Formula; Case; Functional; Remark; Interatomic distance from Br averaged over its first nearest neighbors (1NN) [Å]; Minimum nearest-neighbor bond length d_min of Br [Å]; Longest Br nearest-neighbor bond length [Å]; Br displacement from the substitutional site [Å]; Mean NN distance dNN of the replaced atom (undoped host) [Å]
monoclinic β polymorph of Ga2O3 (C2/m) with O-site Br doping (site fraction 5.56%, dopant density 3.2×10²¹/cm³); periodic array of neutral dopants, site beside 3 Ga (1 of them tetrahedral), at the undoped r2SCAN lattice, site symmetry m; r2SCAN meta-GGA; "not checked against measurements; forms that distort the whole host were lower"; 2.430; 2.422; 2.446; 0.51; 1.909
β-Ga2O3 (C2/m) with Br on 2.78% of the O sites (1.6×10²¹ cm⁻³); periodic array of neutral dopants, site beside 3 Ga (1 of them tetrahedral), at the undoped r2SCAN lattice, site symmetry m; r2SCAN meta-GGA; "not checked against measurements; forms that distort the whole host were lower"; 2.442; 2.438; 2.451; 0.46; 1.909